Calculated properties

Crystal	Symmetry	Theory	Remark	Net moment [μB/atom]
Ni2Pd3Be3	P4/mmm	r²SCAN	-	0.0
LiInSiO4 olivine	-	r²SCAN	-	0.0
CsHf4Ge4Te4	Cmmm	r2SCAN+rVV10	-	0.0
Cu1 K2 S4 V1	Fddd	r²SCAN	-	0.0
Be7 Si1 Te32 Zn24	P-43m	HSEsol	-	0.0
Ca1 Cu1 Ga1	Pnma	r²SCAN	-	0.0
Mg8 Mo1 Sb16 Sn7	P-4	r2SCAN+rVV10	the magnetic order is undecided	0.1
Al2 Mg1 O6 Pt1	R3	r²SCAN	-	0.0
Ge1 Nb4 Se8	R3m	r2SCAN+rVV10	the magnetic order is undecided	0.0
Cs3 H6 Lu1	P-1	HSE	-	0.0
ZrSiBr2F6	P-421m	r²SCAN	-	0.0
ScCuBe3Zn	P-6m2	r²SCAN	-	0.0
GdHg7Zn8PSe8S7	Cm	r2SCAN+rVV10	the magnetic order is undecided	0.2
Bi1 La1 O6 Ti1	P312	r2SCAN+rVV10	-	0.0
Ge2 O7 Tb2	P1	r2SCAN+rVV10	4f moments left out	0.0
Ge3 Mn2 O18 Sr6 Ti1	P-3m1	r²SCAN	-	0.0
Ir1 Os1	P-3m1	r²SCAN	-	0.0
Ba2 Bi1 In1 S5	Cmc21	r2SCAN+rVV10	-	0.0
Ca1 Cd1 F6 Pb1	P-3m1	r2SCAN+rVV10	-	0.0
Ga1 Ge1 Ir1 Pt1 Ta2	R3m	r²SCAN	-	0.0
Sc2 Se1 Te2	Fddd	r²SCAN	-	0.0
RhAuSn2	Pmma	r²SCAN	-	0.0
LiGdHg5Cd5Te6Se6	P1	r2SCAN+rVV10	the magnetic order is undecided	0.3
Bi3 K3 S2 Se4	P-3m1	r²SCAN	-	0.0
Ca1 Hg10 S8 Tc1 Te4	P1	r2SCAN+rVV10	-	0.0
Mg4W3TeO16	C2	HSE	-	0.0
Nb2 O7 Sn2	Pc	r²SCAN	-	0.0
Mn3 Ni3 O16 V4	C2221	r2SCAN+U	the magnetic order is undecided	0.4
Rb2Ge2S5	C2/c	r2SCAN+rVV10	-	0.0
Ca4 Mg4 O24 Pb4 Te1 W3	P1	r2SCAN+rVV10	-	0.0
Al4 Nd1 O24 Sr7 Ta4	P-43m	r²SCAN	4f moments left out	0.0
Cu3 Na1 O6 Sn2	C2/m	HSE	-	0.0